First-principles data

hydroxylated monoclinic HfO2 (-111) facet with 2.3 terminal OH and 2.3 μ-OH groups per nm², Br atom (in Br3Si; bonded to Si, and to Hf of the surface; one of 2 alike) of reacted SiBr4 (split into Br3Si (on Hf and O) and Br (on Hf)), coverage 0.76 × 10¹⁴ cm⁻² by PBEsol ΔSCF on r2SCAN+rVV10 geometries (remark: not checked against measurements; other products may be lower) → Br 3d5/2 binding energy shift relative to Br bonded to Si in gas-phase SiBr4 -1.83 eV
bare RuO2(110), ordered monolayer of the thiol C18H38S (R-SH → RS* + H*, R = octadecyl, H* on a surface anion), 2.55 molecules per nm², 1 per cell by rev-vdW-DF2 (remark: not checked against measurements; r2SCAN+rVV10's magnetism here may be an artefact; without spin, though the layer may be magnetic) → ΔE_rxn per molecule (vs uncoated surface + gas, negative if favourable) -3.74 eV, ΔE_rxn per unit area (vs uncoated surface + gas, negative if exothermic) -9.5 eV/nm²
zinc-blende GaP [F-43m], Ir on Ga's site by G0W0@r2SCAN + r2SCAN relaxation energies (remark: spin-orbit coupling matters here, and is left out; less sure for a partly filled d or f shell; a charge may not be stable; not converged with the cell's size; not checked against measurements) → E(2+/+) - E_VBM 0.20 eV
reaction Rh(cod)(Cp)* → Rh(cyclo[CH2CH2CHCHCH2CHCHCH])(Cp)* + H* on Rh(211) precovered with 1.1 (Cp) per nm², 1.78 nm² cell, cod: 1,5-cyclooctadiene by harmonic transition-state theory on RPBE//rev-vdW-DF2 (remark: may be too fast, as any rise to the separated fragments isn't counted) → log10 of the reactive uptake coefficient at 300 °C, excluding site blocking by the layer -21.6
amorphous InGaZnO_x (In/Ga/Zn molar ratio 3/1/1), O atom (of a hydroxyl; neighbours In at 2.21 Å (which has 6 O), In at 2.23 Å (6 O), In at 2.29 Å (6 O); H at 0.972 Å; 0.97 Å from the defect) at interstitial H (charge +1; as a hydroxyl; nearest metals In at 2.6 Å, In at 2.6 Å, In at 2.6 Å, Ga at 2.7 Å and In at 2.8 Å) by LAK with a full core hole on r2SCAN geometries (remark: such values missed their lab check; a learned potential made the glass; includes a lasting rearrangement of the glass) → ΔE_onset (O K-edge XAS, relative to the same atom without the defect) 1.91 eV, defect-induced shift of the same atom's O K-edge absorption centroid 0.58 eV
bare tetragonal SrTiO3(001), TiO2-ended, ordered monolayer of the thiol C10H5F17S (R-SH → RS* + H*, R = 1H,1H,2H,2H-perfluorodecyl, H* on a surface anion), 3.3 molecules per nm², 1 per cell by rev-vdW-DF2 (remark: this kind of calculation missed its lab check; such tilts were far too large) → inclination of the molecular tails to the surface normal 39 deg
amorphous In-Ga-Zn oxide (In:Ga:Zn = 10:1:1), O atom (neighbours Zn at 1.99 Å (which has 4 O), In at 2.10 Å (6 O), In at 2.11 Å (6 O), In at 2.21 Å (4 O); 2.76 Å from the defect) at an O vacancy holding one H (charge -1; as H on metal; the missing O was bonded to 4 In; nearest metals In at 2.0 Å, In at 2.0 Å, In at 2.5 Å, In at 2.5 Å and Zn at 3.4 Å) by HSE06 ΔSCF on r2SCAN geometries (remark: not checked against measurements; a learned potential made the glass; it may ionize in a larger cell; metals trap two of the electrons, and in HSE06 such forms are almost never as stable as charge +1; without the cell's charged background, about 0.2 eV higher per unit of positive charge) → ΔEB(O 1s) with respect to the pristine-film O average -0.08 eV
the reaction N2H4* + I* → NH2NH* + HI* on Mo/N-terminated β-Mo2N(001) by RPBE//rev-vdW-DF2 → energy barrier measured from the isolated adsorbed reactants 1.86 eV
CH2CH2OH adsorbed on Ir(111) precovered with 2.9 PF3 per nm², 1.03 nm² cell by optB88-vdW//rev-vdW-DF2 (remark: the same calculation in rev-vdW-DF2 missed its lab check on clean surfaces) → ΔEf (vs. CH4(g), H2O(g), H2(g)) 1.07 eV, adsorption energy penalty vs. the clean surface (positive = weaker binding) -0.06 eV
magnesium oxide, (Ti_Mg + N_O) complex, charge +2, spin 1/2, about C2v symmetry, nucleus: N with 1 Ti at 2.00 Å and 5 Mg at 2.18 to 2.25 Å, part of the defect and with the most spin by HSE06 hybrid DFT → Np↑ − Np↓ in the atom's PAW sphere 0.492 electrons
In2O3 in the amorphous phase, In atom (bonded to 5 O; 3.87 Å from the defect) at interstitial H (charge -1; as H on metal; nearest metals In at 1.9 Å, In at 2.0 Å, In at 2.8 Å, In at 3.0 Å and In at 3.3 Å) by HSE06 on r2SCAN geometries (remark: such values missed their lab check, which had only other elements; a learned potential made the glass; usually not the lowest form at this charge; the sign means little, as η is near 1) → indium-115 quadrupolar coupling C_Q -158 MHz
second transition state in the aqueous oxidation of the Si-Si bond of SiH(OH)-SiH2 in the ring SiH(OH)(SiH2)5 (a cluster model of amorphous silicon) by peracetic acid, 3 further explicit waters, etchant at 1 mol/L, multistep oxidation; at this point: Si-O forms, Si-Si breaks and O-O breaks by B3LYP-D4/C-PCM → interatomic distance r(Si-Si) for the bond to the departing group 2.446 Å, unsigned wavenumber of the imaginary mode 394 1/cm